Computed values

With DFT-HSE06, we obtain for As2O7Si (P6_3/m) a formation enthalpy of -1.65 eV/atom. Calculations on VTaMoMn (P42/mmc) with DFT-PBEsol yield a formation enthalpy of -0.13 eV/atom.